{"compound": "ordered PbS0.2Te0.8", "space_group": "I4/mmm", "method": "r2SCAN", "electron effective mass m* [m_e]": 0.23}
{"compound": "tantalum niobium vanadium oxide (TaNb2VO10)", "space_group": "P-4", "system": "biaxially strained by -3.6% in the (001) plane", "method": "PBEsol", "remark": "doubtful", "electron effective mass m* [m_e]": 1.26}
{"compound": "barium zirconium titanium oxide (Ba3ZrTi2O9)", "space_group": "Amm2", "system": "biaxially strained by +1% in the (100) plane", "method": "PBE", "electron effective mass m* [m_e]": 0.87}
{"compound": "Ba5Cl2Br8", "space_group": "P4/n", "method": "PBEsol", "electron effective mass m* [m_e]": 0.68}
{"compound": "ordered W0.5Mo0.5S2", "system": "freestanding sheet, isotropic in-plane strain of +0.5%", "method": "PBE", "electron effective mass m* [m_e]": 0.38}
{"compound": "2H-WS2", "space_group": "P63/mmc", "system": "(0001)-plane biaxial strain: +3%, cell clamped out of plane", "method": "optB88-vdW", "electron effective mass m* [m_e]": 0.45}
{"compound": "GeSi2O6", "space_group": "C222", "system": "pressurized to 9 GPa", "method": "r2SCAN", "electron effective mass m* [m_e]": 0.55}
{"compound": "rhombohedral perovskite LaAlO3", "system": "biaxially strained by +1% in the (11-20) plane", "method": "PBEsol", "electron effective mass m* [m_e]": 0.59}
{"compound": "Ba2AlSbO6", "space_group": "P4/mmm", "method": "r2SCAN+D3(BJ)-ATM", "electron effective mass m* [m_e]": 0.30}
{"compound": "ordered AlP0.6As0.4", "space_group": "R3m", "method": "TPSS", "electron effective mass m* [m_e]": 0.32}
{"compound": "ordered Cd0.25Hg0.25Zn0.5Te", "space_group": "Cm", "system": "[010] axis strained uniaxially by +3%", "method": "PBE+D3(BJ)", "electron effective mass m* [m_e]": 0.03}
{"compound": "ScAlP2", "space_group": "P3m1", "method": "PBEsol", "electron effective mass m* [m_e]": 0.74}
{"compound": "Sr2BiTaO6", "space_group": "Pmm2", "system": "on the lattice of Ba2BiTaO6", "method": "revPBE", "remark": "doubtful", "electron effective mass m* [m_e]": 3.48}
{"compound": "AlB3N4", "space_group": "Imm2", "system": "at 6 GPa", "method": "GFN1-xTB (tight binding)", "remark": "doubtful: the gap is so narrow that the bands may be inverted", "electron effective mass m* [m_e]": 0.56}
{"compound": "ordered Ge0.25Si0.75O2", "space_group": "Cmmm", "system": "(001)-plane biaxial strain: +1.6%, cell clamped out of plane", "method": "PBEsol", "electron effective mass m* [m_e]": 0.40}
{"compound": "B2Nb2SO7", "space_group": "Cm", "system": "(010)-plane biaxial strain: -3%, cell clamped out of plane", "method": "PBE", "electron effective mass m* [m_e]": 3.66}